bare W(110) slab, C atom (bonded to 3 H and C; one of 3 alike) of intact adsorbed NEt3, surface coverage 0.88 nm⁻² by r²SCAN ΔSCF on r²SCAN+rVV10 geometries (remark: not checked against measurements) -> initial-state part of the C 1s shift (relative to C bonded to 3 H and C in gaseous NEt3, after adding the adsorbate-free surface's work function) 1.88 eV